Calculated properties

We ran GGA-PBEsol on BaIrPtS4O2 (C2) (remark: doubtful: the cell and its end members may not have kept one structure) and found that its mixing energy relative to BaIrPtO₆ and BaIrPtS₆ in the P312 structure is -5.226 meV per atom.
We ran r²SCAN on Ti6FeCo (C2/m) and found that its a-axis lattice constant is 5.341 Å, its b-axis length is 8.885 Å, its lattice constant c is 3.032 Å, its mass per unit volume is 5.638 g/cm3, its mean nearest-neighbor separation is 2.535 Å and its average distance between Fe and its 8 nearest neighbours is 2.576 Å.